First-principles data

NHNH adsorbed on Ni(111) | r2SCAN+rVV10//rev-vdW-DF2 (remark: the same calculation in rev-vdW-DF2 missed its lab check on binding energies) | harmonic ΔG_ads at 200 °C, 10 Pa: -0.97 eV | harmonic ΔG_ads at 300 °C, 10 Pa: -0.71 eV | harmonic ΔG_ads at 400 °C, 10 Pa: -0.45 eV
BH2N(CH3)2 on the (110) surface of tungsten | optB88-vdW//rev-vdW-DF2 (remark: the same calculation in rev-vdW-DF2 missed its lab check on binding energies) | harmonic ΔG_ads at 200 °C, 10 Pa: -1.23 eV | harmonic ΔG_ads at 300 °C, 10 Pa: -0.94 eV | harmonic ΔG_ads at 400 °C, 10 Pa: -0.66 eV
SiCl3I adsorbate on the silicon-terminated (111) face of TiSi2 in the C54 structure | optB88-vdW//rev-vdW-DF2 (remark: the same calculation in rev-vdW-DF2 missed its lab check on binding energies) | harmonic ΔG_ads at 200 °C, 10 Pa: 0.70 eV | harmonic ΔG_ads at 300 °C, 10 Pa: 0.96 eV | harmonic ΔG_ads at 400 °C, 10 Pa: 1.21 eV
CH3CH(CH3)CH2CH(CH3)CH3 on the (10-11) surface of ruthenium | optB88-vdW//rev-vdW-DF2 (remark: the same calculation in rev-vdW-DF2 missed its lab check on binding energies) | harmonic ΔG_ads at 200 °C, 10 Pa: 0.32 eV | harmonic ΔG_ads at 300 °C, 10 Pa: 0.58 eV | harmonic ΔG_ads at 400 °C, 10 Pa: 0.83 eV
SiFI3 adsorbed on Si-terminated hexagonal MoSi2(10-11) | r2SCAN+rVV10//rev-vdW-DF2 (remark: the same calculation in rev-vdW-DF2 missed its lab check on binding energies) | harmonic ΔG_ads at 200 °C, 10 Pa: 0.66 eV | harmonic ΔG_ads at 300 °C, 10 Pa: 0.93 eV | harmonic ΔG_ads at 400 °C, 10 Pa: 1.19 eV
SiCl(CH3)3 on the (0001) surface of cobalt | r2SCAN+rVV10//rev-vdW-DF2 (remark: the same calculation in rev-vdW-DF2 missed its lab check on binding energies) | harmonic ΔG_ads at 200 °C, 10 Pa: 0.52 eV | harmonic ΔG_ads at 300 °C, 10 Pa: 0.76 eV | harmonic ΔG_ads at 400 °C, 10 Pa: 0.99 eV
SiI3CH3 adspecies on the Si termination of tetragonal WSi2(112) | optB88-vdW//rev-vdW-DF2 (remark: the same calculation in rev-vdW-DF2 missed its lab check on binding energies) | harmonic ΔG_ads at 200 °C, 10 Pa: 0.46 eV | harmonic ΔG_ads at 300 °C, 10 Pa: 0.73 eV | harmonic ΔG_ads at 400 °C, 10 Pa: 1.00 eV
CpH adsorbed on Ni/Si-terminated NiSi(010) (axes b < a < c) | rev-vdW-DF2 (remark: this method missed its lab check on binding energies) | harmonic ΔG_ads at 200 °C, 10 Pa: -0.87 eV | harmonic ΔG_ads at 300 °C, 10 Pa: -0.57 eV | harmonic ΔG_ads at 400 °C, 10 Pa: -0.28 eV
O2 adsorbed on Si/Ti-terminated Ti5Si3(0001) | RPBE//rev-vdW-DF2 (remark: the same calculation in rev-vdW-DF2 missed its lab check on binding energies; its magnetic state may differ from rev-vdW-DF2's; the program warned about an electronic state; some starts fell apart, so it may be short-lived) | harmonic ΔG_ads at 200 °C, 10 Pa: -0.61 eV | harmonic ΔG_ads at 300 °C, 10 Pa: -0.37 eV | harmonic ΔG_ads at 400 °C, 10 Pa: -0.12 eV
SiH2(CH3)2 on the (110) surface of molybdenum | RPBE//rev-vdW-DF2 (remark: the same calculation in rev-vdW-DF2 missed its lab check on binding energies; some starts fell apart, so it may be short-lived) | harmonic ΔG_ads at 200 °C, 10 Pa: 0.04 eV | harmonic ΔG_ads at 300 °C, 10 Pa: 0.29 eV | harmonic ΔG_ads at 400 °C, 10 Pa: 0.55 eV
Ti(CH3CH(CH3)O)4 adsorbed on Al-terminated γ-TiAl(110) | r2SCAN+rVV10//rev-vdW-DF2 (remark: the same calculation in rev-vdW-DF2 missed its lab check on binding energies; the slab's lower magnetic state isn't used) | harmonic ΔG_ads at 200 °C, 10 Pa: -1.69 eV | harmonic ΔG_ads at 300 °C, 10 Pa: -1.30 eV | harmonic ΔG_ads at 400 °C, 10 Pa: -0.92 eV
NbF4 adsorbed on the Si-terminated NbSi2(10-12) surface | rev-vdW-DF2 (remark: this method missed its lab check on binding energies; some starts fell apart, so it may be short-lived) | harmonic ΔG_ads at 200 °C, 10 Pa: -0.80 eV | harmonic ΔG_ads at 300 °C, 10 Pa: -0.53 eV | harmonic ΔG_ads at 400 °C, 10 Pa: -0.26 eV